Task: estimate the LDA result for tetragonal Sr4PbS5 [I4/m, tetragonal] (remark: doubtful: it includes the strain energy of another functional's geometry).
Answer: E_f -2.11 eV per atom

Q: What does MS-B86bl give for orthorhombic Ni6Al5Pb [Cmmm, orthorhombic] (remark: doubtful: it includes the strain energy of another functional's geometry)?
A: The E_f is -0.46 eV per atom.

Q: What does LDA give for InGa2Al2P5 [I-4m2] (remark: doubtful: it includes the strain energy of another functional's geometry)?
A: The E_f is -0.43 eV per atom.

Q: What does PBEsol+D3 give for In5P2AsSb2 [I-4m2]?
A: The E_f is -0.11 eV per atom.

Task: estimate the r²SCAN result for tetragonal BaMn2PSb [I4mm, tetragonal] (FM ordering) (remark: doubtful: it includes the strain energy of another functional's geometry).
Answer: E_f -0.55 eV per atom

Q: What does r2SCAN-L give for tetragonal Cu2In5GaP4S4 [I-42m, tetragonal] (remark: doubtful: it includes the strain energy of another functional's geometry)?
A: The E_f is -0.48 eV per atom.

Q: What does rev-vdW-DF2 give for triclinic BiSbS4 [P1, triclinic] (P1 ordering, 60% unlike pairs)?
A: The E_f is -0.38 eV per atom.

Q: What does GGA-PBEsol give for CO2 [P42/mnm] (remark: doubtful: it includes the strain energy of another functional's geometry)?
A: The E_f is -1.26 eV per atom.

Q: What does HSE06 give for cubic TaPt3 [Fm-3m, cubic]?
A: The E_f is -0.57 eV per atom.

Q: What does GGA-PBEsol give for trigonal Nb5TaC3N3 [P3m1, trigonal]?
A: The E_f is -0.82 eV per atom.

Q: What does r2SCAN+rVV10 give for tetragonal WCo4Al5 [P4/mmm, tetragonal]?
A: The E_f is -0.41 eV per atom.

Q: What does PET-OMat-S (machine-learned potential) give for orthorhombic Ru4SiGe [Pmn2_1, orthorhombic]?
A: The E_f is -0.22 eV per atom.